Calculated properties

Task: estimate the r²SCAN+rVV10//rev-vdW-DF2 result for CoSi(s) formation via CoH(PF3)4(g) + 1/3 Si3H8(g) → CoSi(s) + 4 PF3(g) + 11/6 H2(g) (remark: this method missed its lab check, putting depositions too far uphill).
Answer: ΔE_rxn (electronic) 1.59 eV, Gibbs free energy of reaction at 200 °C and 1 bar partial pressure of each gas -1.80 eV, Gibbs free energy of reaction at 300 °C and 1 bar partial pressure of each gas -2.43 eV and Gibbs free energy of reaction at 400 °C and 1 bar partial pressure of each gas -3.05 eV